Calculated properties

gaseous SiMe3(CF3), name: trimethyl(trifluoromethyl)silane / CCSD(T)//ωB97X-D3(BJ) (remark: not checked against measurements) / vertical ionization energy 11.37 eV / adiabatic ionization energy 9.94 eV
a-Al2O3 between two TaN(001) contacts (4.8 extra O/nm²), N atom (bonded to 5 Ta at 2.07 to 2.34 Å; 2.3 Å from the defect's centre; 4.0 Å into the electrode from the electrode's other outer plane) at interstitial O (3.3 Å into the electrode from the electrode's outer plane) in a stack / r2SCAN ΔSCF (remark: atoms' shifts narrowly missed their lab check; one small model of the interface; the stack has a lower, rebuilt form; includes a wider rearrangement of the stack) / core-level N 1s binding energy (from the Fermi level, calibrated to one measured line) 397.07 eV / core-level N 1s binding-energy shift (relative to the mean line inside the electrode without the defect) -1.08 eV
GaN(10-10) carrying 1.0 × 10¹⁴ HCl cm⁻² on a termination of one NH2 per top Ga and one H per top N, reaction HCl(g) → HCl(surface, split or whole), 0.99 nm^2 surface supercell / RPBE//r2SCAN+rVV10 (remark: not checked against measurements) / mean reaction energy (from zero up to this coverage) -1.02 eV
HCl(ads) → Cl(ads) + H(ads) on Mo(321) with 7.2 Cl atoms per nm² preadsorbed, cell cross-section 1.11 nm^2 / harmonic transition-state theory on r2SCAN+rVV10//rev-vdW-DF2 (remark: the same calculation in rev-vdW-DF2 missed its lab check on clean surfaces' barriers; the saddle has no imaginary mode on a rigid slab; the saddle is mainly another motion than the bond's breaking) / log10 of the forward rate constant in s⁻¹ (200 °C) 12.3 / log10 of the forward rate constant in s⁻¹ (300 °C) 12.2 / log10 of the forward rate constant in s⁻¹ (400 °C) 12.2 / log10 of the backward rate constant in s⁻¹ (300 °C, per site at unit coverages) -5.8
ZrSi2 (space group Cmcm), Cd migration by the interstitial mechanism, axes c < a < b / r²SCAN (remark: not checked against measurements) / migration barrier (along [001]) 1.06 eV / migration barrier (within the (010) plane) 1.11 eV / upper bound on the migration barrier (in all three dimensions) 3.33 eV / solution energy at the highest saddle (against bulk Cd) 4.86 eV
TiAl intermetallic (space group P4/mmm), L1₀ lattice, sheared in the [1-10] direction on the (111) plane, remaining stresses relaxed / r²SCAN (remark: run without spin, though a magnetic state lies lower at the highest stress) / strain energy (at 21% shear strain) 109.9 meV/atom / strain energy (at 22.8% shear strain) 125.2 meV/atom / strain energy (at 24.5% shear strain) 140.0 meV/atom
GaN (P63mc) with Sn on 6.25% of the N sites (2.7×10²¹ cm⁻³), periodic array of neutral dopants, at the undoped r2SCAN lattice, no spin-orbit coupling / r²SCAN (remark: not checked against measurements) / calculated mean energy of the lowest minority-spin impurity band in the gap (above the valence band edge) 0.98 eV / calculated bottom of the lowest minority-spin impurity band in the gap (above the valence band edge) 0.40 eV / calculated top of the lowest minority-spin impurity band in the gap (above the valence band edge) 1.28 eV / filling of the lowest minority-spin impurity band in the gap 100 % / share on Sn of the lowest minority-spin impurity band in the gap 35 % / share on Sn's neighbors of the lowest minority-spin impurity band in the gap 31 %
gaseous PH(OH), name: hydrido(hydroxo)phosphorus / G0W0@ωB97X-D3(BJ)//ωB97X-D3(BJ) (remark: not checked against measurements) / binding energy of occupied level 7 (counted from the highest, with levels of like energy grouped) 16.3 eV / binding energy of occupied level 8 (counted from the highest, with levels of like energy grouped) 16.7 eV / binding energy of occupied level 9 (counted from the highest, with levels of like energy grouped) 20.5 eV / binding energy of occupied level 10 (counted from the highest, with levels of like energy grouped) 21.0 eV / binding energy of occupied level 11 (counted from the highest, with levels of like energy grouped) 32.3 eV
amorphous InGaZnO4 (cooled at 3 K/ps), Zn atom (bonded to 5 O at 2.00 to 2.24 Å), defect-free, quenched sample 6 / HSE06 on r2SCAN geometries (remark: such values missed their lab check; a learned potential made the glass) / quadrupole coupling C_Q of ⁶⁷Zn -11.6 MHz
zinc-blende GaAs (space group F-43m), Rh atom occupying a Ga lattice site, lowest formation energy configuration for each q / HSE (remark: the spin is unsure) / relaxation volume (charge 0) -3.0 Å³ / slope of the formation energy with tensile biaxial strain in the (001) plane (charge 0, minimum over orientations) -52 meV/% / slope of the formation energy with tensile biaxial strain in the (001) plane (charge 0, maximum over orientations) 49 meV/% / slope of the formation energy with tensile strain under uniaxial stress along [110] (charge 0, minimum over orientations) -26 meV/% / slope of the formation energy with tensile strain under uniaxial stress along [110] (charge 0, maximum over orientations) 24 meV/%
ruthenium silicide (RuSi) (space group Pm-3m), Sb atom occupying a Ru lattice site / r²SCAN / Bader charge of Sb 0.12 e / magnetic moment of Sb 0 μB / relaxation volume 14.3 Å³ / shortest Sb-Si distance 2.69 Å / shortest Sb-Ru distance 2.92 Å
reaction SiN(CH3)2* → N(CH3)2* + Si* on Ni/Si-terminated NiSi(010) (axes b < a < c) / optB88-vdW//rev-vdW-DF2 (remark: the same calculation in rev-vdW-DF2 missed its lab check) / activation barrier from the adsorbed reactant 0.25 eV
4H-SiC, C-on-Si antisite paired with a P atom occupying a Si lattice site, Si(k) and Si(k) sites, total magnetization 1 μ_B (q = 0) and 0 μ_B (q = -1) / HISS (remark: one charge is never the lowest (negative U); such values missed their lab check) / vertical photoionization energy (electron release from charge -1) 1.26 eV / vertical emission energy if radiative (hole capture at charge -1) 2.42 eV
InAl3As4 (space group P-43m), interstitial W, an ordered alloy, with the pure elements as reservoirs / HSE (remark: a lower state may be missing; a hybrid suits this metal reservoir poorly; not checked against measurements) / formation energy with Fermi level in mid gap 4.64 eV / most stable charge with Fermi level in mid gap 1 e / formation energy with Fermi level at valence band top (charge +3) 2.83 eV / formation energy with Fermi level at valence band top (charge +2) 2.96 eV / formation energy with Fermi level at valence band top (charge +1) 3.57 eV / formation energy with Fermi level at valence band top (charge 0) 4.70 eV
AlSb (space group F-43m), interstitial Fe, charge +1, 3 unpaired electrons, no free-carrier scattering, 1e20 defects/cm³ / r2SCAN + T-matrix and Boltzmann transport (remark: this method missed its lab check on dopants that give free carriers; the defect's scattering is probably a little low; leaves out scattering by the defect's spin or reorientation) / mean phonon-defect scattering rate from the force-constant change alone (0.5 THz) 0.025 ns⁻¹ / mean phonon-defect scattering rate from the force-constant change alone (1 THz) 0.61 ns⁻¹ / mean phonon-defect scattering rate from the force-constant change alone (1.5 THz) 14 ns⁻¹ / mean phonon-defect scattering rate from the force-constant change alone (2 THz) 23 ns⁻¹ / mean phonon-defect scattering rate from the force-constant change alone (3 THz) 26 ns⁻¹
Ni3Si (space group Pm-3m), Ir migration by the vacancy mechanism, on Ni's site, paired with a vacancy of Ni / RPBE on r2SCAN geometries (remark: not checked against measurements; activation energies built on it missed their lab check) / migration barrier (in all three dimensions) 1.23 eV / top of the highest hop in which the guest moves (above the lowest guest-vacancy pair) 1.23 eV
Ga-vacancy defect near the interface of a pseudomorphically strained Al0.25Ga0.75N epilayer on GaN(0001), interface 1: Ga-polar GaN(0001) against Al0.25Ga0.75N, site 1.0 Å into GaN with 4 N neighbours / TASK (remark: one site in one model; a metastable level in HSE06; a broken-symmetry spin state; the same calculation in HSE06 missed its lab check) / transition level above valence band of GaN (+1/0) 0.04 eV
amorphous In-Ga-O with In:Ga = 1:2, Ga atom (bonded to 6 O at 1.93 to 2.12 Å), defect-free, melt-quenched sample 3 / r²SCAN (remark: such values missed their lab check; a learned potential made the glass) / quadrupole coupling C_Q of ⁷¹Ga -12.9 MHz / field-gradient asymmetry η 0.89
monoclinic HfO2, Sc atom occupying a Hf lattice site paired with an interstitial Cu atom, lowest formation energy configuration for each q / DD-r2SCAN (remark: not checked against measurements) / relaxation volume (charge 0) 5.4 Å³ / slope of the formation energy with tensile biaxial strain in the (001) plane (charge 0) -91 meV/% / slope of the formation energy with tensile strain under uniaxial stress along [100] (charge 0) -50 meV/%
gas-phase ion-pair dissociation e⁻ + WBr6 → WBr5⁺ + Br⁻ + e⁻ / CCSD(T)//ωB97X-D3(BJ) (remark: not checked against measurements; some of this molecule's thresholds have a large triples correction) / thermochemical threshold energy at 0 K 6.30 eV
a single V adatom on monolayer MoTe2 / r2SCAN+rVV10 (remark: the program warned about an electronic state) / distance to the nearest Te atom (at its lowest site) 2.60 Å / height above the clean surface's outermost atom (at its lowest site) 1.45 Å / Bader charge (at its lowest site) 0.76 e / magnitude of its Hirshfeld spin moment (at its lowest site) 3.37 μB
bare m-ZrO2(-111) surface, reaction Zr(OCH3)4* + 4 H* (on O) → Zr vacancy holding 4 H + Zr(OCH3)4(g) at a top Zr atom (originally bonded to 6 O), 1.33 nm^2 surface supercell / RPBE//r2SCAN+rVV10 (remark: not checked against measurements; a state may be metastable) / desorption energy of the etch product 0.22 eV
amorphous Ga-Zn-O with Ga:Zn = 2:1, Zn atom (bonded to 4 O; 2.40 Å from the defect) at interstitial H (charge +1; as a hydroxyl; nearest metals Zn at 2.4 Å, Ga at 2.4 Å, Ga at 2.6 Å, Zn at 2.6 Å and Ga at 2.8 Å) / r²SCAN (remark: not checked against measurements; a learned potential made the glass; includes a lasting rearrangement of the glass; without the cell's charged background, about 0.2 eV higher per unit of positive charge; with the core hole its sign may differ) / initial-state Zn 1s binding-energy shift (relative to its element's mean in the defect-free film) -0.36 eV / initial-state Zn 1s binding-energy shift (relative to the same atom without the defect) 0.08 eV
antipolar orthorhombic Pbca HfO2 with cation fractions of 6.25% scandium and 3.12% tungsten, zero external stress, random alloy modelled by one Hf29Sc2WO64 SQS / r2SCAN+rVV10 / mean Bader charge of Sc 2.14 e / mean Bader charge of Hf 2.73 e / mean Bader charge of W 3.15 e / mean Bader charge of O -1.35 e